Simulation summary

According to r2SCAN, Ag2BaS2SeSr (No. 8) (under 2 GPa) has a d_max from Se to its first coordination shell of 3.200 Å and a relative volume change of -3.857 %.
According to r2SCAN, CdInLiSe3 (No. 8) (-1.2% (001) biaxial strain) has a d_max from Se to its first coordination shell of 2.694 Å and a lattice strain Δd/d0 of the (001) planes of 1.340 %.
According to HSE06, Co3Cs2KSe6 (No. 12) (-2.4% (100) biaxial strain) has a d_max from Se to its first coordination shell of 2.494 Å and a lattice strain Δd/d0 of the (100) planes of 1.944 %.
At the r2SCAN level, Pb4SnS3Se2 (Imm2) (-1% biaxial strain in the (100) plane) shows a d_max from Se to its first coordination shell of 3.083 Å and a lattice strain Δd/d0 of the (100) planes of 0.753 %.
At the HSE06 level, Mg3ZnSeTe3 (Cm) (-0.75% biaxial strain in the (100) plane) shows a d_max from Se to its first coordination shell of 2.627 Å and a lattice strain Δd/d0 of the (100) planes of 0.545 %.
At the r2SCAN level, marcasite-type FeSe2 (+2% (010) biaxial strain) shows a d_max from Se to its first coordination shell of 2.562 Å and a lattice strain Δd/d0 of the (010) planes of -0.505 %.
At the r2SCAN level, CdHg5S2Se4 (No. 1) (-1% (001) biaxial strain) shows a d_max from Se to its first coordination shell of 2.675 Å and a lattice strain Δd/d0 of the (001) planes of 1.077 %.
According to HSE06, ZnIn2S2Se2 (P1) (at 8 GPa) has a d_max from Se to its first coordination shell of 2.541 Å and a relative volume change of -14.90 %.
At the r2SCAN+rVV10 level, alpha-GeSe (Pnma) (-1% biaxial strain in the (001) plane) shows a d_max from Se to its first coordination shell of 2.562 Å and a lattice strain Δd/d0 of the (001) planes of 1.262 %.
According to HSE06+D3, SSeSi (No. 46) (+1% (010) biaxial strain) has a d_max from Se to its first coordination shell of 2.271 Å.
According to HSE06, GeLi2Se3 (No. 44) has a d_max from Se to its first coordination shell of 2.639 Å.
At the r2SCAN+D3(BJ) level, H2S3SeY2 (No. 6) (+1.5% axial strain in the [010] direction) shows a d_max from Se to its first coordination shell of 2.895 Å and a mean lateral strain ε_lat of -0.273 %.
According to r2SCAN, O8SSeTe2 (No. 8) (+2% (010) biaxial strain) has a d_max from Se to its first coordination shell of 1.721 Å and a lattice strain Δd/d0 of the (010) planes of -0.172 %.
According to rVV10, Se4TiZr (No. 10) (-1% axial strain in the [010] direction) has a d_max from Se to its first coordination shell of 2.705 Å and a mean lateral strain ε_lat of 0.241 %.
At the r2SCAN level, BaHgSe2 (No. 38) (-1% axial strain in the [100] direction) shows a d_max from Se to its first coordination shell of 2.648 Å and a mean lateral strain ε_lat of 0.265 %.
At the HSE06 level, Pb6SSe5 (No. 12) (+1% (100) biaxial strain) shows a d_max from Se to its first coordination shell of 3.142 Å and a lattice strain Δd/d0 of the (100) planes of -1.015 %.
According to r2SCAN, CdSSeZn (No. 25) (+1.2% (001) biaxial strain) has a d_max from Se to its first coordination shell of 2.633 Å and a lattice strain Δd/d0 of the (001) planes of -1.526 %.
At the HSE06 level, Cu2MgSeSiTe3 (No. 8) (+1.5% (001) biaxial strain) shows a d_max from Se to its first coordination shell of 2.642 Å and a lattice strain Δd/d0 of the (001) planes of -1.881 %.
According to HSE06, Cd3Se4TeZn2 (No. 8) (under 6 GPa) has a d_max from Se to its first coordination shell of 2.600 Å and a relative volume change of -9.028 %.
At the r2SCAN level, orthorhombic Cu2GeSe3 shows a d_max from Se to its first coordination shell of 2.505 Å.
At the r2SCAN+D3(BJ) level, S3Se2TeZr3 (No. 8) (+1.5% (001) biaxial strain) shows a d_max from Se to its first coordination shell of 2.734 Å and a lattice strain Δd/d0 of the (001) planes of -0.743 %.
At the r2SCAN level, Hg2ZnSeTe2 (Imm2) (at 1.5 GPa) shows a d_max from Se to its first coordination shell of 2.677 Å and a relative volume change of -2.970 %.
At the r2SCAN level, Be3HgS2Se2 (No. 25) shows a d_max from Se to its first coordination shell of 2.248 Å.
According to r2SCAN, AgCaSe4SrY (No. 10) (+0.8% (001) biaxial strain) has a d_max from Se to its first coordination shell of 3.094 Å and a lattice strain Δd/d0 of the (001) planes of -0.731 %.
At the r2SCAN level, In4SSe (No. 12) (+2% (001) biaxial strain) shows a d_max from Se to its first coordination shell of 2.958 Å and a lattice strain Δd/d0 of the (001) planes of -2.476 %.
According to r2SCAN, Al2SSe3Sn2 (No. 42) (-4.5% axial strain in the [010] direction) has a d_max from Se to its first coordination shell of 2.428 Å and a mean lateral strain ε_lat of 1.380 %.
At the r2SCAN+D3(BJ) level, Hg2SSe3Te2 (No. 8) (+0.75% (001) biaxial strain) shows a d_max from Se to its first coordination shell of 2.817 Å and a lattice strain Δd/d0 of the (001) planes of -0.376 %.
At the HSE06+D3 level, ZrSSe (P21/m) (+1.5% biaxial strain in the (100) plane) shows a d_max from Se to its first coordination shell of 2.703 Å and a lattice strain Δd/d0 of the (100) planes of -0.644 %.
At the r2SCAN+D3(BJ) level, PtSSe (No. 12) (+1.2% (100) biaxial strain) shows a d_max from Se to its first coordination shell of 2.518 Å and a lattice strain Δd/d0 of the (100) planes of -1.040 %.
According to r2SCAN, CsCuSe (Cmcm) has a d_max from Se to its first coordination shell of 2.268 Å.
At the r2SCAN level, AcAg2BSSe3 (No. 1) shows a d_max from Se to its first coordination shell of 2.086 Å.
According to HSE06+D3, orthorhombic Sb2Se3 (Pnma) (-2% biaxial strain in the (100) plane) has a d_max from Se to its first coordination shell of 2.761 Å and a lattice strain Δd/d0 of the (100) planes of 2.523 %.